{"compound": "a single Ru adatom at an A step (with a square microfacet), with Ni in every third site of its edge, of Ru(0001)", "method": "PBEsol", "remark": "functionals disagree on its spin; the added element's arrangement is assumed", "d_NN(Ru) at the step foot [Å]": 2.44, "q_Bader at the step foot [e]": -0.04, "absolute Hirshfeld spin magnetic moment at the base of the step [μ_B]": 0.00}